Computed values

The (110) surface of Ag2HgGeS2Te2 [Fmm2] (6.0 Å film) was studied in LDA (remark: doubtful: it includes the strain energy of another functional's geometry), where its surface energy equals 0.37 J/m².
Within LDA, a (110)-oriented chalcopyrite silver gallium sulfide surface (thickness t = 12.0 Å) (remark: doubtful: it includes the strain energy of another functional's geometry) is found to have a surface energy of 0.55 J/m².
a (100)-oriented tetragonal Mg2Pd surface [I4/mcm, tetragonal] (thickness t = 9.5 Å) was studied in HSE (remark: doubtful: it includes the strain energy of another functional's geometry), where its surface energy equals 1.23 J/m².
Within r²SCAN, a (001)-oriented B20 manganese monosilicide surface (thickness t = 4.5 Å) (remark: doubtful: it includes the strain energy of another functional's geometry) is found to have a surface energy of 1.72 J/m².
Within r2SCAN+rVV10, a (010)-oriented surface of orthorhombic scandium(III) sulfide (Sc2S3) [Fddd, orthorhombic] (thickness t = 7.7 Å) is found to have a surface energy of 0.71 J/m².
a (010)-oriented rhombohedral ordered Sn0.5Ge0.5Se0.5Te0.5 surface [R3m, rhombohedral] (thickness t = 8.3 Å) was studied in r²SCAN (remark: doubtful: it includes the strain energy of another functional's geometry), where its surface energy equals 0.20 J/m².
Within HSE, the (110) surface of MgHfPt2Sb2 [I-42d] (6.7 Å film) (remark: doubtful: it includes the strain energy of another functional's geometry) is found to have a surface energy of 1.38 J/m².
Within vdW-DF2, a (100)-oriented orthorhombic Cu2GeSSe2 surface [Cmc21, orthorhombic] (thickness t = 11.5 Å) (remark: doubtful: it includes the strain energy of another functional's geometry) is found to have a surface energy of 0.22 J/m².
Within LDA, a (11-20)-oriented rhombohedral LaYBi2 surface [R-3m, rhombohedral] (thickness t = 6.8 Å) (remark: doubtful: it includes the strain energy of another functional's geometry) is found to have a surface energy of 1.12 J/m².
a (100)-oriented tetragonal BaIr2As2 surface [I4/mmm, tetragonal] (thickness t = 4.0 Å) was studied in r2SCAN+rVV10+SOC (remark: doubtful: it includes the strain energy of another functional's geometry), where its surface energy equals 1.14 J/m².
Within BEEF-vdW, a (100)-oriented tetragonal V3Ru4Ni surface [I4/mmm, tetragonal] (thickness t = 10.5 Å) (remark: doubtful: it includes the strain energy of another functional's geometry) is found to have a surface energy of 2.52 J/m².
a (010)-oriented monoclinic Ba3In4Ge2 surface [C2/m, monoclinic] (thickness t = 7.1 Å) was studied in GGA-PBEsol, where its surface energy equals 0.71 J/m².
a (110)-oriented tetragonal MoPt3Cu2 surface [P4/mmm, tetragonal] (thickness t = 11.7 Å) was studied in r²SCAN, where its surface energy equals 2.30 J/m².
Within LDA, a (10-11)-oriented rhombohedral RuIr4 surface [R-3m, rhombohedral] (thickness t = 9.3 Å) (remark: doubtful: it includes the strain energy of another functional's geometry) is found to have a surface energy of 3.82 J/m².
a (110)-oriented tetragonal Hf5Fe4Zn surface [P4/mmm, tetragonal] (thickness t = 4.4 Å) was studied in HSE (remark: doubtful: it includes the strain energy of another functional's geometry), where its surface energy equals 2.46 J/m².
Within r²SCAN, the (0001) surface of UPt3 [P63/mmc] (7.4 Å film) (remark: doubtful: the cell isn't fully relaxed) is found to have a surface energy of 1.38 J/m².
a (10-10)-oriented trigonal Fe2CoNi3 surface [P-3m1, trigonal] (thickness t = 8.5 Å) was studied in MACE-MPA-0 (machine-learned potential), where its surface energy equals 2.45 J/m².
The (110) surface of RbKCl2 [Fm-3m] (5.4 Å film) was studied in r²SCAN, where its surface energy equals 0.21 J/m².
Within HSE, a (110)-oriented tetragonal Ta2MnFe surface [P4/mmm, tetragonal] (thickness t = 8.6 Å) (remark: doubtful: it includes the strain energy of another functional's geometry) is found to have a surface energy of 2.39 J/m².
Within r²SCAN, a (101)-oriented tetragonal WRu3Si2 surface [P4/mmm, tetragonal] (thickness t = 11.0 Å) is found to have a surface energy of 2.84 J/m².
Within GGA-PBEsol, the (110) surface of Rh2CuAl [Fm-3m] (6.3 Å film) is found to have a surface energy of 2.19 J/m².
a (010)-oriented orthorhombic Sc3Ru2Co surface [Cmmm, orthorhombic] (thickness t = 19.9 Å) was studied in SevenNet-0 (machine-learned potential), where its surface energy equals 1.63 J/m².
Within PET-OMAD-S (machine-learned potential), a (100)-oriented tetragonal Cs2PbCl2Br2 surface [I4/mmm, tetragonal] (thickness t = 14.0 Å) is found to have a surface energy of 0.10 J/m².
a (010)-oriented orthorhombic Sc3NiZn2 surface [Cmmm, orthorhombic] (thickness t = 20.6 Å) was studied in WC (remark: doubtful: it includes the strain energy of another functional's geometry), where its surface energy equals 1.48 J/m².
Within GGA-PBEsol, a (010)-oriented monoclinic La6NSe3S2 surface [C2/m, monoclinic] (thickness t = 12.3 Å) is found to have a surface energy of 0.95 J/m².
Within r2SCAN+rVV10, a (010)-oriented monoclinic Ca5MnP4 surface [Cm, monoclinic] (thickness t = 6.1 Å) (remark: not the ground state; doubtful: it includes the strain energy of another functional's geometry) is found to have a surface energy of 1.33 J/m².
a (110)-oriented monoclinic Cs2In2As2O surface [C2/m, monoclinic] (thickness t = 12.1 Å) was studied in LDA (remark: doubtful: it includes the strain energy of another functional's geometry), where its surface energy equals 0.48 J/m².
Within GGA-PBEsol, a (110)-oriented cubic MnNiSn surface [F-43m, cubic] (thickness t = 6.1 Å) is found to have a surface energy of 1.58 J/m².
a (010)-oriented monoclinic Nb2NiAs surface [P21/m, monoclinic] (thickness t = 3.6 Å) was studied in SevenNet-0 (machine-learned potential), where its surface energy equals 1.89 J/m².
The (110) surface of ErAg2In [Fm-3m] (4.9 Å film) was studied in r2SCAN+SOC (remark: doubtful: it includes the strain energy of another functional's geometry), where its surface energy equals 0.97 J/m².
The (010) surface of In3Ga2AsSb4 [Cm] (4.4 Å film) was studied in MACE-MPA-0+D3(BJ) (machine-learned potential), where its surface energy equals 0.54 J/m².
The (100) surface of HfFeNiSi2 [I-4m2] (3.7 Å film) was studied in GGA-PBEsol, where its surface energy equals 2.42 J/m².